{"compound": "gas-phase dissociation SiI(NMe2) → SiI + NMe2", "method": "CCSD(T)//ωB97X-D3(BJ)", "remark": "not checked against measurements", "ΔE_diss(0 K) [eV]": 3.94}
{"compound": "removal of one fluorine atom from an isolated AsF5 molecule to leave AsF4", "method": "PBE0-D3(BJ)//ωB97X-D3(BJ)", "remark": "not checked against measurements", "ΔE_diss(0 K) [eV]": 4.08}
{"compound": "gas-phase dissociation Mo(CO)4(NMe3) → Mo(CO)3(NMe3) + CO", "method": "B2GP-PLYP-D3(BJ)//ωB97X-D3(BJ)", "remark": "not checked against measurements", "ΔE_diss(0 K) [eV]": 1.59}
{"compound": "reaction Mo(CO)(g) → Mo(g) + CO(g)", "method": "CCSD(T)//ωB97X-D3(BJ)", "remark": "not checked against measurements", "ΔE_diss(0 K) [eV]": 0.30}
{"compound": "WBr → W + Br (gas phase)", "method": "B2GP-PLYP-D3(BJ)//ωB97X-D3(BJ)", "remark": "not checked against measurements; a ground state's spin is unsure", "ΔE_diss(0 K) [eV]": 3.75}
{"compound": "loss of CO from W(C6H6)(CO)2 to give W(C6H6)(CO) in the gas phase", "method": "PBE0-D3(BJ)//ωB97X-D3(BJ)", "remark": "not checked against measurements", "ΔE_diss(0 K) [eV]": 2.63}
{"compound": "gas-phase dissociation Zr(NH2)2(NMe2) → Zr(NH2)(NMe2) + NH2", "method": "PBE0-D3(BJ)//ωB97X-D3(BJ)", "remark": "not checked against measurements; a ground state's spin is unsure", "ΔE_diss(0 K) [eV]": 4.44}
{"compound": "gas-phase dissociation LaCl2(NMe2) → LaCl(NMe2) + Cl", "method": "PBE0-D3(BJ)//ωB97X-D3(BJ)", "remark": "not checked against measurements", "ΔE_diss(0 K) [eV]": 5.30}
{"compound": "removal of one bromine atom from an isolated SeBr3 molecule to leave SeBr2", "method": "CCSD(T)//ωB97X-D3(BJ)", "remark": "not checked against measurements", "ΔE_diss(0 K) [eV]": 0.58}
{"compound": "gas-phase dissociation HfEtCl2 → HfCl2 + C2H5", "method": "B2GP-PLYP-D3(BJ)//ωB97X-D3(BJ)", "remark": "not checked against measurements; spin-contaminated", "ΔE_diss(0 K) [eV]": 2.91}
{"compound": "gas-phase dissociation GeH3(tBu) → GeH2(tBu) + H", "method": "ωB97M-V//ωB97X-D3(BJ)", "remark": "not checked against measurements", "ΔE_diss(0 K) [eV]": 3.56}
{"compound": "gas-phase dissociation InF3(NHMe2) → InF2(NHMe2) + F", "method": "r2SCAN-D4//ωB97X-D3(BJ)", "remark": "not checked against measurements", "ΔE_diss(0 K) [eV]": 4.74}
{"compound": "the gas-phase dissociation ClO3 → ClO2 + O", "method": "B2GP-PLYP-D3(BJ)//ωB97X-D3(BJ)", "remark": "not checked against measurements", "ΔE_diss(0 K) [eV]": 1.41}
{"compound": "gas-phase dissociation GaMe(NH2)2 → GaMe(NH2) + NH2", "method": "CCSD(T)//ωB97X-D3(BJ)", "remark": "not checked against measurements", "ΔE_diss(0 K) [eV]": 3.94}
{"compound": "gas-phase dissociation PGMEA → CH3OCH2CH(CH3)OCO + CH3", "system": "parent molecule: 1-methoxy-2-propyl acetate", "method": "ωB97M-V//ωB97X-D3(BJ)", "remark": "not checked against measurements", "ΔE_diss(0 K) [eV]": 4.04}
{"compound": "loss of N2 from W(CO)(N2) to give W(CO) in the gas phase", "method": "ωB97M-V//ωB97X-D3(BJ)", "remark": "not checked against measurements; a ground state's spin is unsure", "ΔE_diss(0 K) [eV]": 0.72}
{"compound": "removal of one sulfur atom from an isolated PS2 molecule to leave PS", "method": "B2GP-PLYP-D3(BJ)//ωB97X-D3(BJ)", "remark": "not checked against measurements", "ΔE_diss(0 K) [eV]": 3.15}
{"compound": "removal of one fluorine atom from an isolated CHF2OCH3 molecule to leave CH3OCHF", "system": "parent molecule: difluoromethyl methyl ether", "method": "PBE0-D3(BJ)//ωB97X-D3(BJ)", "remark": "not checked against measurements", "ΔE_diss(0 K) [eV]": 5.16}
{"compound": "gas-phase dissociation BHEt2 → BHEt + C2H5", "method": "PBE0-D3(BJ)//ωB97X-D3(BJ)", "remark": "not checked against measurements", "ΔE_diss(0 K) [eV]": 4.15}
{"compound": "the gas-phase dissociation Co(allyl)(CO) → Co(CO) + allyl", "method": "ωB97M-V//ωB97X-D3(BJ)", "remark": "not checked against measurements; spin-contaminated", "ΔE_diss(0 K) [eV]": 2.65}
{"compound": "gas-phase dissociation ZrEtCl → ZrEt + Cl", "method": "CCSD(T)//ωB97X-D3(BJ)", "remark": "not checked against measurements; a ground state's spin is unsure", "ΔE_diss(0 K) [eV]": 5.17}
{"compound": "gas-phase dissociation Si(OMe)3(OtBu) → Si(OMe)3 + OtBu", "method": "r2SCAN-D4//ωB97X-D3(BJ)", "remark": "not checked against measurements", "ΔE_diss(0 K) [eV]": 5.07}
{"compound": "gas-phase dissociation InMe2Et → InMeEt + CH3", "method": "r2SCAN-D4//ωB97X-D3(BJ)", "remark": "not checked against measurements", "ΔE_diss(0 K) [eV]": 2.39}
{"compound": "gas-phase dissociation HMe-amd → CH3NC(CH3)NH + CH3", "system": "parent molecule: N,N'-dimethylacetamidine", "method": "CCSD(T)//ωB97X-D3(BJ)", "remark": "not checked against measurements", "ΔE_diss(0 K) [eV]": 3.33}
{"compound": "removal of one oxygen atom from an isolated MoO2Cl(NH2) molecule to leave MoOCl(NH2)", "method": "ωB97M-V//ωB97X-D3(BJ)", "remark": "not checked against measurements; unsure, as CCSD(T) disagrees; a ground state's spin is unsure", "ΔE_diss(0 K) [eV]": 6.17}
{"compound": "the gas-phase dissociation Rh(NO) → Rh + NO", "method": "ωB97M-V//ωB97X-D3(BJ)", "remark": "not checked against measurements; unsure, as CCSD(T) disagrees; a ground state's spin is unsure; an atom's spin-orbit lowering may be too small", "ΔE_diss(0 K) [eV]": 2.25}
{"compound": "gas-phase dissociation AlH(NMe2)2 → AlH(NMe2) + NMe2", "method": "B2GP-PLYP-D3(BJ)//ωB97X-D3(BJ)", "remark": "not checked against measurements", "ΔE_diss(0 K) [eV]": 3.91}
{"compound": "the gas-phase dissociation SnH2(vinyl) → SnH(vinyl) + H", "method": "B2GP-PLYP-D3(BJ)//ωB97X-D3(BJ)", "remark": "not checked against measurements", "ΔE_diss(0 K) [eV]": 1.81}
{"compound": "the gas-phase dissociation SiF3(OEt) → SiF2(OEt) + F", "method": "r2SCAN-D4//ωB97X-D3(BJ)", "remark": "not checked against measurements", "ΔE_diss(0 K) [eV]": 6.86}
{"compound": "gas-phase dissociation Ru(acac)2(CO) → Ru(acac)(CO) + acac", "system": "acac: acetylacetonato", "method": "r2SCAN-D4//ωB97X-D3(BJ)", "remark": "not checked against measurements", "ΔE_diss(0 K) [eV]": 3.87}
{"compound": "gas-phase dissociation InBr3(SMe2) → InBr2(SMe2) + Br", "method": "B2GP-PLYP-D3(BJ)//ωB97X-D3(BJ)", "remark": "not checked against measurements", "ΔE_diss(0 K) [eV]": 3.43}
{"compound": "the gas-phase dissociation ZnH(OEt) → ZnH + OEt", "method": "B2GP-PLYP-D3(BJ)//ωB97X-D3(BJ)", "remark": "not checked against measurements; a structure keeps a stray imaginary mode", "ΔE_diss(0 K) [eV]": 3.75}